r2SCAN meta-GGA run on LaSc2Rh9 (space group C2/m), Ni substituting for Rh (12-fold site), 1 in 27 (remark: doubtful: it includes the strain energy of another functional's geometry) finished: substitutional energy = 0.0 eV
r²SCAN+rVV10 run on Ni₃O₈V₂ (space group Cmce), Co incorporated on the vanadium sublattice, substituted fraction x = 1/4 finished: total spin moment ms of the cell = 16 Bohr magnetons, highest spin moment of any atom = 2.861 Bohr magnetons
HSE06 hybrid DFT run on InPd₃ (0001) surface (space group P6₃/mmc), film thickness 20.4 Å finished: calculated Eg = 0.0 eV
PBEsol+D3(BJ) run on BKS₂ (101̄1) surface (space group R3̄c), film thickness 10.7 Å (remark: doubtful: it includes the strain energy of another functional's geometry) finished: surface energy γ = 0.3 J m-2
DFT (PBEsol) run on NbW2Mo (space group F-43m), (110) surface, 11.2 Å film finished: surface energy γ = 3.3 J m-2
r2SCAN meta-GGA run on Ag₄AuPd (space group C2/m) finished: formation energy per atom = -0.1 eV atom⁻¹
DFT (PBEsol) run on Hf₂N₅NbZr₂ (010) surface (space group Imm2), film thickness 9.0 Å finished: work function Φ = 2.4 eV
r2SCAN meta-GGA run on Al₂GaIn₃P₆ (space group Cm), neutral vacant P site (site 5 of 6), cell size N_atoms = 36 finished: mean radial shift ⟨Δr⟩ of the defect's first neighbours (negative if inward) = -0.145 Å, largest displacement magnitude among host-lattice atoms = 0.681 Å
DFT (PBEsol) run on LuO₃Y (112̄0) surface (space group R3c), film thickness 8.5 Å finished: electron affinity (EA) = 2.4 eV
r2SCAN meta-GGA run on Ag3Sn4 (space group C2/m), (001) surface, 5.5 Å film finished: DOS within ~0.2 eV of EF = 0.506 states/eV per atom
DFT (PBEsol) run on CrO₂Sn (space group R3̄m), N incorporated on the O sublattice, substituted fraction x = 1/14 (remark: doubtful) finished: total spin moment ms of the cell = 20.2 Bohr magnetons
HSE06 hybrid DFT run on CuMgP₂Y (space group P3m1) finished: calculated widest gap in the density of states around EF = 0.881 eV, calculated E_gap (HOMO-LUMO) = 0.881 eV
PET-OMat-S (machine-learned potential) run on Br₅PRb₂ (100) surface (space group I4mm), film thickness 7.7 Å finished: surface energy γ = 0.0 J m-2
DFT (PBEsol) run on BaF₆V (112̄0) surface (space group R3̄), film thickness 3.7 Å finished: highest spin moment of any atom = 0.935 Bohr magnetons
r²SCAN-L run on pyroxene-type FeGeO₃ finished: total magnetic moment per atom = 0.8 μB per atom
TASK run on L12 Pt₃Zr (111) surface (space group Pm3̄m), film thickness 4.6 Å finished: work function Φ = 4.8 eV